First-principles data

the lead hafnium oxide PbHf2O6 (space group P4_2/mnm, #136) was studied in HSE06, where its calculated lowest direct bandgap equals 3.23 eV.
Within r2SCAN, VMoP2 (space group Imm2) is found to have a calculated band gap of 0.00 eV.